First-principles data

[RPBE] alpha-titanium, Vac_Ti-mediated Ag_Ti diffusion, path: the lowest for long-range travel within one plane (remark: a rival form or path lies close; the same calculation in PBEsol missed its lab check): lowest principal value of the saddle's elastic dipole less the ground state's orientation average (positive if it expands the crystal) = -3.8 eV, middle principal value of the saddle's elastic dipole less the ground state's orientation average (positive if it expands the crystal) = -0.3 eV, highest principal value of the saddle's elastic dipole less the ground state's orientation average (positive if it expands the crystal) = 6.8 eV
[DFT (r2SCAN)] niobium, Vac_Nb-mediated Ge_Nb diffusion, path: the lowest for long-range travel (remark: an unconfirmed saddle; the same calculation in PBEsol missed its lab check): lowest principal value of the saddle's elastic dipole less the ground state's orientation average (positive if it expands the crystal) = 0.4 eV, middle principal value of the saddle's elastic dipole less the ground state's orientation average (positive if it expands the crystal) = 3.1 eV, highest principal value of the saddle's elastic dipole less the ground state's orientation average (positive if it expands the crystal) = 3.1 eV
[hybrid DFT (HSE06)] monoclinic gallium oxide, Ge_i migration, path: the lowest for long-range travel along one line, charge +2 (remark: a rival form or path lies close; not checked against measurements): lowest principal value of the saddle's elastic dipole less the ground state's orientation average (positive if it expands the crystal) = -6.9 eV, middle principal value of the saddle's elastic dipole less the ground state's orientation average (positive if it expands the crystal) = -5.0 eV, highest principal value of the saddle's elastic dipole less the ground state's orientation average (positive if it expands the crystal) = 3.5 eV
[DFT (r2SCAN)] gallium nitride, Vac_Ga-mediated Si_Ga diffusion, path: the lowest for long-range travel within one plane, charge -2 (remark: a rival form or path lies close; not checked against measurements): lowest principal value of the saddle's elastic dipole less the ground state's orientation average (positive if it expands the crystal) = -12.2 eV, middle principal value of the saddle's elastic dipole less the ground state's orientation average (positive if it expands the crystal) = -9.0 eV, highest principal value of the saddle's elastic dipole less the ground state's orientation average (positive if it expands the crystal) = 5.1 eV
[DFT (PBEsol)] germanium, H_i migration, path: the lowest for long-range travel, charge +1 (remark: the same calculation in r2SCAN missed its lab check): lowest principal value of the saddle's elastic dipole less the ground state's orientation average (positive if it expands the crystal) = -3.0 eV, middle principal value of the saddle's elastic dipole less the ground state's orientation average (positive if it expands the crystal) = -2.5 eV, highest principal value of the saddle's elastic dipole less the ground state's orientation average (positive if it expands the crystal) = -1.3 eV
[DFT (PBEsol)] 4H-silicon carbide in P6_3mc, Ar_i migration, path: the lowest for long-range travel within one plane, charge 0 (remark: not checked against measurements): lowest principal value of the saddle's elastic dipole less the ground state's orientation average (positive if it expands the crystal) = -3.9 eV, middle principal value of the saddle's elastic dipole less the ground state's orientation average (positive if it expands the crystal) = 4.8 eV, highest principal value of the saddle's elastic dipole less the ground state's orientation average (positive if it expands the crystal) = 9.9 eV
[DFT (PBEsol)] titanium nitride, Vac_Ti-mediated Sn_Ti diffusion, path: the lowest for long-range travel (remark: a rival form or path lies close; not checked against measurements): lowest principal value of the saddle's elastic dipole less the ground state's orientation average (positive if it expands the crystal) = 4.6 eV, middle principal value of the saddle's elastic dipole less the ground state's orientation average (positive if it expands the crystal) = 5.2 eV, highest principal value of the saddle's elastic dipole less the ground state's orientation average (positive if it expands the crystal) = 27.2 eV
[DFT (r2SCAN)] zinc oxide, N_i migration, path: the lowest for long-range travel, charge +1 (remark: a rival form or path lies close; the supercell may bias an open shell's anisotropy; not checked against measurements): lowest principal value of the saddle's elastic dipole less the ground state's orientation average (positive if it expands the crystal) = -5.4 eV, middle principal value of the saddle's elastic dipole less the ground state's orientation average (positive if it expands the crystal) = -3.0 eV, highest principal value of the saddle's elastic dipole less the ground state's orientation average (positive if it expands the crystal) = -1.7 eV
[DFT (PBEsol)] monoclinic hafnium oxide in P2_1/c, Vac_Hf-mediated Zr_Hf diffusion, path: the lowest for long-range travel along one line, charge -4 (remark: a rival form or path lies close; not checked against measurements): lowest principal value of the saddle's elastic dipole less the ground state's orientation average (positive if it expands the crystal) = -18.9 eV, middle principal value of the saddle's elastic dipole less the ground state's orientation average (positive if it expands the crystal) = -1.0 eV, highest principal value of the saddle's elastic dipole less the ground state's orientation average (positive if it expands the crystal) = 3.2 eV
[DFT (PBEsol)] zinc-blende ZnS, Vac_S-mediated Cl_S diffusion, path: the lowest for long-range travel, charge +1 (remark: a rival form or path lies close; not checked against measurements): lowest principal value of the saddle's elastic dipole less the ground state's orientation average (positive if it expands the crystal) = 9.7 eV, middle principal value of the saddle's elastic dipole less the ground state's orientation average (positive if it expands the crystal) = 13.8 eV, highest principal value of the saddle's elastic dipole less the ground state's orientation average (positive if it expands the crystal) = 21.8 eV
[DFT (r2SCAN)] quartz (silica) in P3_221, Cr_i migration, path: the lowest for long-range travel along one line, charge 0 (remark: a rival form or path lies close; the supercell may bias an open shell's anisotropy; not checked against measurements): lowest principal value of the saddle's elastic dipole less the ground state's orientation average (positive if it expands the crystal) = -9.8 eV, middle principal value of the saddle's elastic dipole less the ground state's orientation average (positive if it expands the crystal) = -0.9 eV, highest principal value of the saddle's elastic dipole less the ground state's orientation average (positive if it expands the crystal) = 0.9 eV
[hybrid DFT (HSE06)] zinc-blende GaAs in F-43m, B migration by the interstitial mechanism, path: the lowest for long-range travel, charge -1 (remark: a rival form or path lies close; the same calculation in r2SCAN missed its lab check): lowest principal value of the saddle's elastic dipole less the ground state's orientation average (positive if it expands the crystal) = -1.2 eV, middle principal value of the saddle's elastic dipole less the ground state's orientation average (positive if it expands the crystal) = 0.3 eV, highest principal value of the saddle's elastic dipole less the ground state's orientation average (positive if it expands the crystal) = 3.8 eV
[DFT (r2SCAN)] wurtzite AlN in P63mc, Ru migration by the interstitial mechanism, path: the lowest for long-range travel within one plane, charge +2 (remark: a rival form or path lies close; not checked against measurements): lowest principal value of the saddle's elastic dipole less the ground state's orientation average (positive if it expands the crystal) = 1.6 eV, middle principal value of the saddle's elastic dipole less the ground state's orientation average (positive if it expands the crystal) = 5.8 eV, highest principal value of the saddle's elastic dipole less the ground state's orientation average (positive if it expands the crystal) = 17.1 eV
[DFT (PBEsol)] carbon in Fd-3m, Co_i migration, path: the lowest for long-range travel, charge 0 (remark: a rival form or path lies close; the same calculation in r2SCAN missed its lab check): lowest principal value of the saddle's elastic dipole less the ground state's orientation average (positive if it expands the crystal) = -25.0 eV, middle principal value of the saddle's elastic dipole less the ground state's orientation average (positive if it expands the crystal) = -2.1 eV, highest principal value of the saddle's elastic dipole less the ground state's orientation average (positive if it expands the crystal) = 22.3 eV
[DFT (PBEsol)] aluminum arsenide, Vac_Al-mediated Si_Al diffusion, path: the lowest for long-range travel, charge -2 (remark: not checked against measurements): lowest principal value of the saddle's elastic dipole less the ground state's orientation average (positive if it expands the crystal) = -3.5 eV, middle principal value of the saddle's elastic dipole less the ground state's orientation average (positive if it expands the crystal) = -2.7 eV, highest principal value of the saddle's elastic dipole less the ground state's orientation average (positive if it expands the crystal) = 3.4 eV
[DFT (PBEsol)] zinc-blende Si0.5Ge0.5, interstitial vanadium diffusion, an ordered alloy, path: the lowest for long-range travel, charge +2 (remark: a doubtful electronic state; not checked against measurements): lowest principal value of the saddle's elastic dipole less the ground state's orientation average (positive if it expands the crystal) = 4.2 eV, middle principal value of the saddle's elastic dipole less the ground state's orientation average (positive if it expands the crystal) = 4.2 eV, highest principal value of the saddle's elastic dipole less the ground state's orientation average (positive if it expands the crystal) = 7.5 eV
[DFT (r2SCAN)] MnP-type nickel monosilicide, Vac_Ni-mediated Mn_Ni diffusion, path: the lowest for long-range travel (remark: a rival form or path lies close; not checked against measurements): lowest principal value of the saddle's elastic dipole less the ground state's orientation average (positive if it expands the crystal) = 0.1 eV, middle principal value of the saddle's elastic dipole less the ground state's orientation average (positive if it expands the crystal) = 4.4 eV, highest principal value of the saddle's elastic dipole less the ground state's orientation average (positive if it expands the crystal) = 7.0 eV
[DFT (PBEsol)] hcp cobalt in P6_3/mmc, Vac_Co-mediated Mo_Co diffusion, path: the lowest for long-range travel (remark: a rival form or path lies close; the same calculation in RPBE missed its lab check): lowest principal value of the saddle's elastic dipole less the ground state's orientation average (positive if it expands the crystal) = -2.0 eV, middle principal value of the saddle's elastic dipole less the ground state's orientation average (positive if it expands the crystal) = 4.4 eV, highest principal value of the saddle's elastic dipole less the ground state's orientation average (positive if it expands the crystal) = 7.1 eV
[DFT (r2SCAN)] corundum (alumina), Vac_O-mediated F_O diffusion, path: the lowest for long-range travel, charge +1 (remark: a rival form or path lies close; a doubtful electronic state; not checked against measurements): lowest principal value of the saddle's elastic dipole less the ground state's orientation average (positive if it expands the crystal) = -2.0 eV, middle principal value of the saddle's elastic dipole less the ground state's orientation average (positive if it expands the crystal) = 6.1 eV, highest principal value of the saddle's elastic dipole less the ground state's orientation average (positive if it expands the crystal) = 10.6 eV
[RPBE] iridium, Vac_Ir-mediated Ta_Ir diffusion, path: the lowest for long-range travel (remark: a rival form or path lies close; the same calculation in PBEsol missed its lab check): lowest principal value of the saddle's elastic dipole less the ground state's orientation average (positive if it expands the crystal) = -3.9 eV, middle principal value of the saddle's elastic dipole less the ground state's orientation average (positive if it expands the crystal) = 6.3 eV, highest principal value of the saddle's elastic dipole less the ground state's orientation average (positive if it expands the crystal) = 19.3 eV
[RPBE] Pt in Fm-3m, Zr migration by the vacancy mechanism, path: the lowest for long-range travel, on Pt's site, paired with a vacancy of Pt (remark: a rival form or path lies close; the same calculation in PBEsol missed its lab check): lowest principal value of the saddle's elastic dipole less the ground state's orientation average (positive if it expands the crystal) = -0.8 eV, middle principal value of the saddle's elastic dipole less the ground state's orientation average (positive if it expands the crystal) = 1.8 eV, highest principal value of the saddle's elastic dipole less the ground state's orientation average (positive if it expands the crystal) = 8.6 eV
[DFT (r2SCAN)] hafnon (hafnium silicate), H_i migration, path: the lowest for long-range travel, charge -1 (remark: not checked against measurements): lowest principal value of the saddle's elastic dipole less the ground state's orientation average (positive if it expands the crystal) = -6.4 eV, middle principal value of the saddle's elastic dipole less the ground state's orientation average (positive if it expands the crystal) = -1.7 eV, highest principal value of the saddle's elastic dipole less the ground state's orientation average (positive if it expands the crystal) = 3.8 eV
[DFT (PBEsol)] C54 titanium disilicide in Fddd, Vac_Si-mediated B_Si diffusion, path: the lowest for long-range travel along one line (remark: a rival form or path lies close; not checked against measurements): lowest principal value of the saddle's elastic dipole less the ground state's orientation average (positive if it expands the crystal) = -3.0 eV, middle principal value of the saddle's elastic dipole less the ground state's orientation average (positive if it expands the crystal) = 0.0 eV, highest principal value of the saddle's elastic dipole less the ground state's orientation average (positive if it expands the crystal) = 1.5 eV
[DFT (PBEsol)] disilicon dinitride oxide in Cmc2_1, H_i migration, path: the lowest for long-range travel along one line, charge +1 (remark: a rival form or path lies close; not checked against measurements): lowest principal value of the saddle's elastic dipole less the ground state's orientation average (positive if it expands the crystal) = -1.0 eV, middle principal value of the saddle's elastic dipole less the ground state's orientation average (positive if it expands the crystal) = 3.7 eV, highest principal value of the saddle's elastic dipole less the ground state's orientation average (positive if it expands the crystal) = 7.0 eV